compound  symmetry  system  functional  remark  result
the aqueous equilibrium [Sn(H2O)5]²⁺ + C2O4²⁻ ⇌ [Sn(C2O4)(H2O)2] + 3 H2O  -  ligand, in any protonation state: oxalate  ωB97M-V/SMD//B3LYP-D4 with 12 explicit outer waters plus a DLPNO-CCSD(T) correction found without them  the same calculation in ωB97M-V/SMD missed its lab check; the method's mean absolute error on like measurements is 2.3 log units  log10 of the association constant at 25 °C 9.7
gas-phase dissociative ionization e⁻ + PtCp(OH) → Pt(OH) + Cp⁺ + 2 e⁻  -  -  ωB97M-V//ωB97X-D3(BJ)  not checked against measurements  thermochemical threshold at 0 K 11.60 eV
lanthanum-doped tetragonal HfO2 (space group P42/nmc) with La on 12.5% of its cation sites and compensating vacancies on 3.12% of its O sites  -  fully relaxed Hf28La4O62 supercell, one special quasi-random structure  r2SCAN+rVV10  the tetragonal cell is distorted, and is tetragonal only on average; nearer to cubic than to tetragonal  calculated density 9.925 g cm⁻³; ω_eff of the polar phonons 226 cm⁻¹
lithium aluminide  Fd-3m  randomly located lithium vacancy defects (V_Li), Li-site fraction 12%, overall site fraction 6.2/100  DFT-PBEsol  -  root mean square deviation (RMSD) of atomic positions from the lattice sites 0.11 angstrom; largest principal strain against the perfect crystal at equal volume (in any cell, uncertain by up to 2 points) 0.2 %
the reaction Ru(C6H6)(chd)* → Ru(chd)* + C6H6* on Ru(0001) precovered with 7.5 O per nm²  -  1.59 nm² cell, chd: 1,3-cyclohexadiene  harmonic transition-state theory on rev-vdW-DF2  this method missed its lab check on clean surfaces' barriers; any barrier to entering the layer is left out; DFT didn't follow the whole path; the saddle is mainly another motion than the bond's breaking; may be too fast, as any rise to the separated fragments isn't counted  log10(reaction probability per collision from the gas) at 300 °C, site blocking by the layer ignored -3.3
CCCCC/CoSi(100) with mixed Co/Si termination  -  -  rev-vdW-DF2  -  adsorbate net charge from Bader charge analysis -2.78 e; work function shift on adsorption at 1 adsorbate per 1.17 nm² 0.28 eV; harmonic ν_max of the adsorbate 1726 cm⁻¹
HfO2:Mg (3.12 cat%) in the monoclinic P21/c phase with compensating V_O on 1.56% of sites  -  in-plane cell vectors of the polar phase's (111) plane scaled by 0% biaxial strain, own orientation of lowest energy, one special quasi-random Hf31MgO63 cell  HSE06 on r2SCAN+rVV10 geometries  not checked against measurements; the monoclinic phase is strongly distorted  energy above the polar Pca2_1 film 9.7 meV per formula unit
Zn at the Ru(0001)/bcc Ta(110) coincidence interface  -  0.76 nm² of interface per solute atom, supercell with 6:5 surface cells, rotation angle 19.5°, in-plane strains in Ta of 0.2% and -1.8%  DFT-r2SCAN  this method missed its lab check; an idealized interface, with no sites tried inside the Ta; the conductor would break within itself first  free-surface minus interface segregation energy per solute atom (Rice-Wang, negative = embrittling), with the solute on the Ta fracture surface -0.41 eV; segregation-induced change in ideal work of fracture per unit area, solute ending up on the Ta fracture surface -0.09 J m⁻²
elementary step CCCHCHCHCHCHO* + O* → CCCHCHCHCHCO* + OH* on Cu(111)  -  -  harmonic transition-state theory on optB88-vdW//rev-vdW-DF2  the same calculation in rev-vdW-DF2 missed its lab check on barriers  lg(kf/s⁻¹) at 200 °C, site-normalised, unit coverages 1.6; lg(kf/s⁻¹) at 300 °C, site-normalised, unit coverages 3.7; lg(kf/s⁻¹) at 400 °C, site-normalised, unit coverages 5.2; log₁₀(k_−1/s⁻¹), reverse step, per site with θ = 1 for each reacting adsorbate, T = 300 °C 1.7
perovskite-structured SrTiO3  -  (111) film clamped to the lattice of SrVO3, space group P-1, pseudocubic axes a ≤ b ≤ c  DFT-PBEsol  the same calculation in r2SCAN+rVV10 missed its lab check; r2SCAN+rVV10 missed a lab check of how strain shifts anatase's soft mode; omits the quantum motion that keeps real SrTiO3 non-polar  soft phonon frequency for polarization along a 56 cm⁻¹; soft-mode frequency (E ∥ b) 56 cm⁻¹; soft-mode frequency ωs in the c direction 56 cm⁻¹; a-axis soft-mode contribution normalized to the a-axis ionic dielectric constant 0.76; proportion of the ionic dielectric response along b arising from the soft phonon 0.63; Δε_soft/ε_ion along c 0.23
Al in fcc Rh (at the Σ3 (112)[1-10] STGB)  -  on Rh sites, solute coverage 2.83 atoms/nm²  r2SCAN + Landauer transport  this method missed its lab check on pure metals' clean boundaries; may not be converged  solute-induced increase in specific grain boundary resistance 0.12 fΩ m²; areal resistance 0.488 fΩ m²; mean electron reflectivity 53.0 %; conductance per area from the Landauer formula 1.086 ×10¹⁵ S/m²
low-density amorphous InGaZnO4 (4.75 g/cm³)  -  H atom (neighbours Zn at 1.53 Å (which has 2 O); nearest O at 3.10 and 3.13 Å) at an O vacancy holding one H (charge -1; as H on metal; the missing O was bonded to 2 In and 1 Zn; nearest metals In at 1.4 Å, In at 2.4 Å, Zn at 2.6 Å, Ga at 3.1 Å and In at 3.7 Å)  HSE06 on r2SCAN geometries  such values missed their lab check, which had only other elements; a learned potential made the glass; metals trap two of the electrons, and in HSE06 such forms are almost never as stable as charge +1  ²H quadrupolar coupling constant (C_Q) 0.074 MHz; asymmetry parameter of the nuclear quadrupole interaction 0.03
amorphous HfO2 with 6.7 OH per nm²  -  reaction O-H* + HfCl4 → O-HfCl3* + HCl at a full inhibitor layer of acetylacetone (enol) (bound by Hacac + OH* → C5H7O2* + H2O; 3.3 per nm²), 1.19 nm² cell  ωB97M-V//r2SCAN+rVV10  not checked against measurements; one patch of a glass that a learned potential made; the top may be a constrained point on the way into the layer  TS energy relative to separated reactants -0.22 eV; shift of the transition-state energy by the inhibitor, inhibited less uninhibited surface, each at its best site 1.38 eV
one Ni atom on free-standing single-layer h-BN with an SW (55-77) defect  -  adsorption geometry, approach from the underside  r2SCAN+rVV10  the atom heals the defect  Bader charge on the Ni atom -0.22 e; Ni magnetic moment (Hirshfeld) 0.00 μB; total magnetisation 0 μB; minimum Ni–B distance 1.85 angstrom
slab model of the orthorhombic Pca21 Hf0.5Zr0.5O2 (011) surface (free-standing, 8 cation layers)  -  polar axis c, Hf and Zr in alternate planes, with 1 × (O replaced by NH) on each face per 37 Å² cell, faces named by its polarization as cut  LDA on r2SCAN+rVV10 geometries  not checked against measurements; the film left that phase as it relaxed, and what it became depends on the search  surface excess energy per unit area, averaged over the top and bottom surfaces and referenced to the crystal and free NH3 and H2O at 0 K 2.001 J m⁻²; formation energy relative to bulk monoclinic P21/c and gas-phase NH3 and H2O at 0 K 628.5 meV per cation
clean TiN(100) surface  -  MoO2Cl2 adsorbed on a full inhibitor layer of pyridine (bound by pyridine → C5H4N* + ½ H2; 4.5 per nm²), less one molecule per cell,, A = 1.78 nm², P = 10 Pa  transition-state theory on rev-vdW-DF2//r2SCAN+rVV10  not checked against measurements; the adsorbed precursor is ionized, so this holds only at about one per cell; with estimated vibrations  log10 of the fractional coverage of physisorbed or chemisorbed intact molecules in equilibrium with the gas at 400 °C, not counting reactions -5.9
second intermediate in the aqueous cleavage of the Si-N bond of Si(NH2)3-NHSi(CH3)3 (a cluster model of SiCN) by water  -  3 further explicit waters, in pure water, associative path; at this point: adduct  B3LYP-D4/C-PCM  -  Si–N(leaving group) distance 1.984 angstrom; new-bond length d(Si–O) 1.648 angstrom; ∠(new ligand–central atom–leaving group) 94 deg
OH-terminated amorphous SiO2 (4.1 OH nm⁻²)  -  etch step (*O)SiF3 + H2S(g) → *OH + SiF3(SH)(g) (H2S breaking the last Si-O back bond; once the site has reacted with 2 HF), at the Si atom initially coordinated to three F at 1.56, 1.57 and 1.57 Å and one O at 1.60 Å, breaking the 1.60 Å bond, 1.45 nm² supercell  HSE06-D3(BJ)//r2SCAN+rVV10 with a CCSD(T) cluster correction  not checked against measurements; one patch of a glass that a learned potential made; one site of one small amorphous model; the surface is metastable, as it has a lower form  adsorption energy E_ads before reaction (negative = exothermic) -0.42 eV; energy of the separated products relative to the separated reactants 1.03 eV; adsorbed product complex energy with respect to the isolated reactants 0.51 eV
OH-terminated wz-CoO(0001), 5.7 bridge-bonded OH per nm², a model for cobalt's native oxide  -  reaction OH* + aniline → NHPh* + H2O, in-plane cell area 1.40 nm²  r2SCAN+rVV10  -  H–O separation at the saddle point for the bond that forms 1.11 angstrom; Co–N separation at the saddle point for the bond that forms 2.00 angstrom; dTS(N–H) of the bond cleaved in the reaction 1.44 angstrom; shorter of the two scissile cobalt–oxygen bond distances at the transition state 2.00 angstrom; longer of the two scissile Co–O bond lengths in the TS geometry 3.33 angstrom; lower bound for the imaginary normal-mode frequency of the first-order saddle point 125 cm⁻¹
sulfur–bismuth neutral-atom pair in isolation  -  lowest-energy state found, zero impact parameter, as a function of c.m. collision energy  scalar-relativistic LDA  not checked against measurements  distance of closest approach at 300 eV 0.860 angstrom; distance of closest approach at 1000 eV 0.617 angstrom; distance of closest approach at 3000 eV 0.4295 angstrom
amorphous SiOCN with 11% H (modelled as Si40O40N18C10H14)  -  reaction Si-N + H2 → Si-H + H-N of one molecule with one Si-N bond, at one 1.77 Å bond picked as typical, with the attacked Si bonded to 1 O, 2 N and 1 C, and the leaving N to 3 Si at angles of 107° and 122° to the bond, in the product  r2SCAN+rVV10  the glass is a bond-switching model; the attacked bond doesn't fully break  distance of the departing nitrogen atom from the attacked silicon atom 2.03 angstrom; d(Si–H) between the attacked atom and the attacking atom from the molecule 1.52 angstrom; distance d(H–H) between the molecule's attacking atom and the atom being transferred 2.11 angstrom; N···H distance (leaving atom to transferred atom) 1.03 angstrom
the gas-phase dissociative ionization e⁻ + GaMeBr → GaBr + CH3⁺ + 2 e⁻  -  -  PBE0-D3(BJ)//ωB97X-D3(BJ)  not checked against measurements  thermochemical threshold at 0 K 10.91 eV
m-phase ZrO2 (P21/c), uncompensated V_O site fraction 4.69%  -  Zr32O61 supercell, cell shape and volume relaxed to zero stress  r2SCAN+rVV10  -  monoclinic angle 98.9 deg; crystal volume per cation-sublattice site 34.83 Å³
GaAs  F-43m  C on As's site at the As core of the perfect 60° dislocation, Burgers vector 1/2⟨110⟩, line along ⟨110⟩, glide plane (111), core structure: glide set, with a 5/7 ring and a single period, one defect per 16.0 Å of line  DFT-r2SCAN  not checked against measurements; includes the potential of a charged line, which depends on the cell  ε(+1/-1) − E_VBM,bulk at the core 0.38 eV
HfO2 (Pca2₁) doped with Ti at 18.8% of the cation sublattice  -  stress-free, single Hf26Ti6O64 special quasirandom structure, collective polarization reversal through the Pbcm intermediate with oxygen crossing the cation planes  DFT (LDA)  not checked against measurements  ferroelectric switching barrier 115.7 meV per formula unit; relative energy of the reversed state (initial state = 0, dopants not redistributed) -1.3 meV per formula unit; Ps along c (ΔP/2) 67.7 μC cm⁻²
PdTeI  P42/mmc  r²SCAN geometry  LAK + Boltzmann transport with a constant mean free path  the same calculation in r2SCAN missed its lab check; without dispersion, so weakly bound layers or chains may lie too far apart; so anisotropic that a polycrystal's value can lie far from the mean; numerically unsure, as it hardly conducts in one direction  295 K ordinary Hall coeff. (low field, B along a, − for electrons, + for holes) -4.89 ×10⁻¹⁰ m³/C; 295 K low-field ordinary Hall coefficient (B along c, electrons negative, holes positive) -214 ×10⁻¹⁰ m³/C; directional mean of the ordinary Hall coefficient for ωcτ ≪ 1 at 295 K (RH < 0 for electrons) -74.5 ×10⁻¹⁰ m³/C
gas-phase dissociative electron attachment e⁻ + Y(tBu)Cl2 → Y(tBu)Cl + Cl⁻  -  -  PBE0-D3(BJ)//ωB97X-D3(BJ)  not checked against measurements  thermochemical threshold at 0 K 1.79 eV
H-terminated Ge(111) (one H per surface Ge atom)  -  etch step (*Ge)3GeH + HF(g) → (*Ge)3GeF + H2(g) (HF replacing H), A_cell = 1.25 nm²  transition-state theory on HSE06-D3(BJ)//r2SCAN+rVV10 with a ωB97M-V cluster correction  r2SCAN+rVV10 missed its lab check on barriers  decadic logarithm of the barrier-crossing frequency per vacant site in s⁻¹ from the gas at 1 Torr and 25 °C -20.2; decadic logarithm of the barrier-crossing frequency per vacant site in s⁻¹ from the gas at 1 Torr and 250 °C -9.9; decadic logarithm of the barrier-crossing frequency per vacant site in s⁻¹ from the gas at 1 Torr and 600 °C -4.4; base-10 logarithm of the first-order rate constant in s⁻¹ for reaction of the adsorbed reactant at 25 °C -12.9
one Rh atom on free-standing monolayer 1H-MoS2 with a 21.8° tilt boundary of pentagons and heptagons, with S-S bonds  -  at its deepest site  r2SCAN+rVV10  -  distance of the atom from the monolayer mid-plane 0.00 angstrom; Bader charge on the Rh atom 0.10 e; minimum Rh–S distance 2.27 angstrom; minimum Rh–Mo distance 2.69 angstrom
gas-phase dissociative electron attachment e⁻ + In(NMe2) → In⁻ + NMe2  -  -  ωB97M-V//ωB97X-D3(BJ)  not checked against measurements; an atom's spin-orbit lowering may be too small  thermochemical threshold at 0 K 2.18 eV
amorphous 5:1:6 indium-gallium-zinc oxide  -  O atom (of a hydroxyl; neighbours Zn at 2.05 Å (which has 4 O), In at 2.15 Å (4 O), Zn at 2.24 Å (5 O); H at 0.974 Å; 0.97 Å from the defect) at interstitial H (charge -1; as a hydroxyl; nearest metals Zn at 2.4 Å, Zn at 2.5 Å, In at 2.5 Å, Zn at 2.5 Å and In at 2.9 Å)  DFT-r2SCAN  not checked against measurements; a learned potential made the glass; metals trap two of the electrons, and in HSE06 such forms are almost never as stable as charge +1; includes a lasting rearrangement of the glass; without the cell's charged background, about 0.2 eV higher per unit of positive charge; with the core hole its sign may differ  initial-state contribution to the O 1s binding energy shift from the average over O atoms in the defect-free film 1.51 eV; ΔEB(O 1s, initial state) with respect to the same site in the defect-free cell 2.17 eV
gas-phase dissociative electron attachment e⁻ + In(C5Me5)Me → InMe + C5Me5⁻  -  -  PBE0-D3(BJ)//ωB97X-D3(BJ)  not checked against measurements  thermochemical threshold at 0 K -0.25 eV